Simulation summary

Formula  Symmetry  Case  Method  Result
MnFePtCo  No. 44  uniaxially strained by -3.6% along [100], zero transverse strain  DFT-PBEsol  computed electronic band gap 0.0 eV
ordered Si₀.₅Sn₀.₅  No. 8  (001)-plane biaxial strain: -0.5%  DFT (r2SCAN)  d_max from Sn to its first coordination shell 2.818 Å; out-of-plane strain ε⊥ for the (001) orientation 0.297 %
carbon dioxide  No. 136  pressure: 2 GPa  vdW-DF3-opt1  computed electronic band gap 6.5 eV
TiIrCuAl₅  No. 156  (0001)-plane biaxial strain: +3%, cell clamped out of plane  MVS  density of states within about 0.2 eV of the Fermi energy 0.482 states/eV per atom
KCuZnO₂  No. 12  -  DFT (r2SCAN)  volume per atom 15 Å^3/atom
LaNiO₃  No. 74  (001)-plane biaxial strain: -4.5%, cell clamped out of plane  PBEsol+DMFT  maximum long-time d-shell magnetic moment in the paramagnetic phase 0.444 μ_B; maximum equal-time d-shell moment 1.304 μ_B; quasi-particle mass in units of the bare band mass 2.305
uranyl chloride  No. 166  -  SevenNet-l3i5+D3(BJ) (machine-learned potential)  bulk modulus 38 GPa
VGaF3  Pm-3m  +2% biaxial strain in the (001) plane, other dimensions held  DFT (r2SCAN)  largest on-site spin moment 2.386 μ_B; strain-induced change in total energy 6.766 meV per atom; average in-plane stress (tensile positive) 3.679 GPa